First-principles data

Calculations on Li$_2$PbMgP$_2$O$_8$ [P$\bar{3}$, trigonal] with PBE (remark: doubtful) yield a harmonic mean of the directional hole effective masses of 4.502 m_e.

With r2SCAN, we obtain for antifluorite Mg$_2$Si a melting temperature of 1411 K. When it is measured, the melting point is 1070 °C (fluorite).

With r2SCAN, we obtain for GaAl$_2$Sb$_3$ [P3m1, trigonal] a lowest Γ-point phonon frequency excluding acoustic modes (imaginary reported as negative) of 46.29 cm^-1.

With HSE06@PBE, we obtain for In$_2$GaAlN$_4$ [Pc, monoclinic] (biaxially strained by +1.6% in the (001) plane, cell otherwise fixed) a calculated direct band gap of 1.783 eV.

Calculations on Ta$_4$Ru$_2$N$_3$ [C2/m, monoclinic] with LDA yield a N(E) within ~0.2 eV of E$_F$ of 0.598 states/eV per atom.

With PET-OMat-S (machine-learned potential), we obtain for GeTaCSn [P3m1, trigonal] (remark: without LO-TO splitting) a highest optical phonon frequency at Γ of 711 cm^-1.

With HSE06@PBE, we obtain for ordered Sn$_{0.25}$Si$_{0.75}$O$_2$ [C2/m, monoclinic] (applied [100]–[010] shear of +1.5%) a calculated band gap of 5.01 eV.

Calculations on Ga$_6$SbBi$_5$ [Pmm2, orthorhombic] (uniaxial [100] strain of +2.4%, laterally clamped) with PBEsol yield a N(E) within ~0.4 eV of E$_F$ of 0.110 states/eV per atom, a total energy per atom referenced to zero strain of 4.098 meV/atom and a uniaxial tensile stress (negative in compression) of 1.697 GPa.

With PET-MAD-S 1.6 (machine-learned potential), we obtain for InGa$_2$AlSb$_4$ [R3m, rhombohedral] a bulk modulus B of 47 GPa.

Calculations on Pb$_2$SnSeTe$_2$ [P$\bar{3}$m1, trigonal] with PBE yield a m$_e$* of 0.13 m_e.

Calculations on ZnGaAlSe$_4$ [I$\bar{4}$, tetragonal] with LAK yield a calculated direct band gap of 2.770 eV.

Calculations on NbMoO$_5$ [Amm2, orthorhombic] with PBEsol yield a net magnetic moment μ of 0.08 μB/atom.

With PBEsol, we obtain for Pr2CdTiO6 [Fm-3m] (remark: doubtful) a net magnetic moment μ of 0.40 μB/atom.

Calculations on CdZnSc$_4$O$_8$ [F$\bar{4}$3m, cubic] (applied [110]–[001] shear of +3%) with r2SCAN yield a harmonic mean of the directional hole effective masses of 1.039 m_e, a total energy per atom referenced to zero strain of 2.882 meV/atom and a shear stress τ of 2.458 GPa.

Calculations on Na$_3$TaNb$_2$O$_9$ [Amm2, orthorhombic] with PBEsol yield a m$_e$* of 0.45 m_e.

With LDA, we obtain for MgS [P63mc] (+2.4% biaxial strain in the (0001) plane, other dimensions held) a total energy per atom referenced to zero strain of 10.73 meV/atom and a mean in-plane stress σ$_∥$ (positive = tensile) of 3.133 GPa.